Simulation summary

Within r2SCAN, B6O3N4 (space group No. 157) is found to have an E_form of -1.8 eV/atom.
Zn4PS2Br (space group No. 82) was studied in HSE06, where its calculated smallest direct band-gap energy Eg,dir equals 2.91 eV, its calculated band gap including spin-orbit coupling equals 2.88 eV, its crystal density equals 4.17 g/cc and its E_hull (compound itself excluded from the hull) equals 17 meV/atom.
Within r2SCAN, HfTiWGa4 (space group No. 119) is found to have a magnetic moment of 0.0 μB per atom.
Within r2SCANh, K7SmIrTa7O24 (space group No. 1) (remark: 4f levels left out) is found to have a calculated band gap including spin-orbit coupling of 1.68 eV.
Within r2SCAN+rVV10, BiSbS3 (space group No. 62) is found to have a bulk elastic modulus of 34 GPa.
An interstitial H atom in In2IBr (space group No. 38) was studied in r2SCAN+rVV10, against HSE06's band edges, where its donor level below the CBM equals 0.68 eV, its EA − EV equals 0.58 eV, its min(ET − EV, EC − ET) for the deepest defect level equals 0.58 eV and its H⁺ interstitial formation energy at the valence band edge equals 1.05 eV.
Within r2SCAN+rVV10, Na4Li2PtAs4 (space group No. 128) is found to have a magnetic moment of 0.0 μB per atom.
Within SCAN, β-SiB3 is found to have an E_form of 0.0 eV/atom.
Within r2SCANh, GaHfSe3 (space group No. 164) is found to have an E_form of -1.3 eV/atom.
Within r2SCAN, BeSi4O9 (space group No. 37) is found to have a crystal density of 2.53 g/cc and an atomization energy per atom of 6.39 eV/atom.
A neutral O vacancy defect in NaTi2(AsO4)3 (space group No. 167) (in the oxygen-rich limit) was studied in r2SCAN, where its energy of formation equals 2.3 eV.
As2P2S7(100) surface (space group No. 14) was studied in r2SCAN+rVV10, where its ionization potential equals 6.5 eV.
Cu3ZnInSnO6 (space group No. 4) was studied in HSE06, where its average volume per atom equals 16 Å3/atom.
Within PBEsol, Mg2Sn5Te8(0001) surface (space group No. 164) is found to have a work function Φ of 6.0 eV.
Within r2SCAN+rVV10, Zr4Pb2C3 (space group No. 164) is found to have an E_form of -0.8 eV/atom.
Within r2SCAN, ZnGaPS (space group No. 25) is found to have a magnetic moment of 0.0 μB per atom.
Within r2SCAN, CsSc4B4O2N (space group R3m) is found to have an E_form of -1.7 eV/atom.
Within r2SCAN, Li2RhZn (space group No. 216) is found to have a crystal density of 5.77 g/cc, an E_hull (compound itself excluded from the hull) of 9 meV/atom, an atomization energy per atom of 2.81 eV/atom and a density of states at the Fermi level of 0.23 per eV per atom.
Within r2SCAN, KBaNb4WO9 (space group No. 99) is found to have an E_form of -2.6 eV/atom.
Within HSEsol, Pd6AsS (space group No. 26) is found to have a magnetic moment of 0.0 μB per atom.
Ca3Fe2Hf2SiO12 (space group I41/acd) was studied in r2SCAN+U, where its shear modulus G equals 68 GPa and its Young modulus equals 174 GPa.
TiTa2C2 (space group No. 15) was studied in r2SCAN, where its bulk elastic modulus equals 233 GPa.
Within r2SCAN, chalcopyrite ZnSiP2 (space group No. 122) is found to have an average volume per atom of 19 Å3/atom.
The (120) surface of Cu3MoAsSe3 (space group Pma2) was studied in r2SCAN, where its surface energy σ equals 0.5 J m⁻².